Calculated properties

We ran RPBE on rescaled r2SCAN geometries on an unsupported (111) film with a thickness of 1.55 nm, made of cubic NiSi<sub>2</sub> [Fm-3m, #225] (15 atomic layers thick, terminated on each side by Si 0.78 Å above the next Ni plane before relaxation, current in the [10-1] direction at 300 K) (remark: not checked against measurements) and found that its fraction of bulk conductivity at the same constant scattering time is 0.788.